First-principles data

Compound  Space group  Case  Functional  Remark  Result
α-Al2O3  R-3c  Ga on Al's site next to La on Al's site, charge -1, spin 1/2, about C1 symmetry, nucleus: La with 10 O at 2.13 to 3.04 Å, part of the defect, 3.31 Å from the atom with the most spin  r2SCAN on HSE06 geometries  this charge is never the stable one  net unpaired spin inside the atomic Voronoi polyhedron 0.004 electrons
In-Zn-O in the amorphous phase (In:Zn at. ratio 1:2)  -  O atom (neighbours Zn at 1.95 Å (which has 4 O), Zn at 2.00 Å (4 O), In at 2.10 Å (5 O), Zn at 2.45 Å (3 O); 3.34 Å from the defect) at an O vacancy (charge 0; the missing O was bonded to 1 In and 2 Zn; nearest metals Zn at 1.6 Å, Zn at 1.6 Å, In at 1.9 Å, Zn at 3.3 Å and Zn at 3.4 Å), spectral broadening 1 eV, measured ZnO peak used as the energy calibration standard  r2SCAN with half a core hole  such values missed their lab check; a learned potential made the glass  oxygen K-edge XAS onset (0.25 Mb cross-section threshold) 531.30 eV; O K-edge XAS centroid (528–548 eV) 538.26 eV; energy position E$_{max}$ of the only O K-edge XAS maximum 536.3 eV
ordered Hf$_{0.5}$Zr$_{0.5}$O$_2$  Pc, monoclinic  (W$_{Hf}$–Y$_{Zr}$) defect complex, ordered alloy, lowest-energy configuration for each charge state  r2SCAN  the supercell may bias an open shell's anisotropy; not checked against measurements  slope of the defect formation energy versus biaxial strain in the (001) plane (tensile positive) for charge state 0 -38 meV/%; ∂E$_{form}$/∂ε for [100] uniaxial loading with free lateral relaxation, tensile strain positive, charge 0 -3 meV/%
an O vacancy with added NH near the interface of Al2O3 on Al0.25Ga0.75N(0001)  -  0.8 Å into the amorphous Al2O3 from interface 1, the Ga face, (0001), of Al0.25Ga0.75N against Al2O3  r2SCAN  one site in one model; one charge is only metastable; the glass itself may hold the carrier; the same calculation in HSE06 missed its lab check  energy of the +2/0 transition level relative to the valence-band edge of Al$_{0.25}$Ga$_{0.75}$N -0.03 eV; energy of the +1/0 transition level relative to the valence-band edge of Al$_{0.25}$Ga$_{0.75}$N -0.17 eV
orthorhombic (Pca2_1) Hf$_{0.5}$Zr$_{0.5}$O$_2$(001) ferroelectric capacitor with Ti-terminated TiN(111) electrodes at zero bias  -  8 cation planes thick, ordered alloy, rock-salt TiN strained to fit the film, single domain, polarization counted from cubic fluorite, with Al in place of all the outermost cations and 1/2 O removed for each outermost cation at its top interface, polarized toward the top interface  r2SCAN+rVV10  not checked against measurements  bulk ⟨Δz⟩ (mean out-of-plane polar cation–anion offset) 0.29 angstrom
amorphous In-Ga-Zn oxide (In:Ga:Zn = 1:3:2)  -  Ga atom (neighbours O at 1.83, 1.83, 1.85 and 1.95 Å; nearest metal Ga at 2.95 Å; 2.27 Å from the defect) at interstitial H (charge +1; as a hydroxyl; nearest metals Ga at 2.3 Å, Zn at 2.4 Å, Zn at 2.5 Å, Zn at 2.7 Å and Ga at 2.9 Å)  r2SCAN  such values missed their lab check; a learned potential made the glass; includes a lasting rearrangement of the glass  ⁷¹Ga quadrupolar coupling constant C_Q 26.0 MHz; electric field gradient asymmetry parameter 0.48
Hf(CH$_3$)$_2$* + H* -> Hf(CH$_3$)* + CH$_4$* on Hf/N-terminated HfN (100)  -  -  optB88-vdW//rev-vdW-DF2  the same calculation in rev-vdW-DF2 missed its lab check; only an estimate, as no saddle converged  E$_{act}$ vs. separately adsorbed reactants 1.32 eV
hexagonal gallium mononitride  -  (B$_{Ga}$–Sc$_{Ga}$) defect complex, charge +1, spin 1/2, about Cs symmetry, nucleus: Ga with 4 N at 1.92 to 1.94 Å, 1.94 Å from the atom with the most spin, mean of 2 alike  r2SCAN on HSE06 geometries  the isotropic part lacks core polarization; in a test radical the isotropic part was over 25% off the all-electron value  Fermi contact term for ⁶⁹Ga -106 MHz; dipolar hyperfine coupling T(⁶⁹Ga) (A∥ = A$_{iso}$ + 2T) -0.90 MHz
third transition state in the aqueous cleavage of the Sc-O bond of Sc(OH)2(H2O)-OSi(OH)3 (a cluster model of a silicate of Sc) by H3PO4  -  3 further explicit waters, etchant at 1 mol/L, a path on which the metal first binds the new group; at this point: Sc-O breaks  ωB97M-V/SMD//B3LYP-D4  -  Wiberg bond index of the Sc–O bond to the leaving group 0.06; charge of the central Sc in Knizia's intrinsic atomic orbital scheme 1.41 e; IAO partial charge of the leaving oxygen atom -0.91 e
Pt substituting for Ta in amorphous TaB$_2$  -  averaged over the different sites  r2SCAN  a learned potential made the glass  Q$_B$(Pt) -0.67 e; Pt Bader volume 17.2 Å³; magnetic moment per Pt atom 0 Bohr magnetons; nearest-neighbour distance from Pt 2.12 angstrom
Si-O bond-breaking step in wet etching of Ti silicate by aqueous H$_3$PO$_4$ (cluster model SiF$_3$-OTi(OH)$_3$)  -  explicit solvation by 3 further H2O, 1 mol dm⁻³ etchant, by an associative mechanism  ωB97M-V/SMD//B3LYP-D4  this method missed its lab check; the vibrations don't confirm a saddle; includes the metal's uptake of water; the metal may hold too few waters; forms with a further bridge, which can be much lower, were left out  ΔG(TS3, Si–O cleavage) vs. separated reactants at 25 °C 32.9 kJ/mol
zinc blende AlN co-doped with 16.7% Ga and 16.7% Y on the cation sites  -  zero stress, one Al$_{32}$Ga$_8$Y$_8$N$_{48}$ special quasirandom structure (SQS)  LDA  the same calculation in HSE06 missed its lab check  computed electronic band gap (counting any defect levels) 2.79 eV